compound & space group & theory & result \\
\hline
scandium hafnium tin carbide ScHfSnC & P$\bar{6}$m2 & DFT-r2SCAN & B$_{0}$ 122 GPa \\
La8P3Te3S & R-3m & r2SCAN+rVV10 & theoretical energy gap including spin-orbit interaction 0.00 eV \\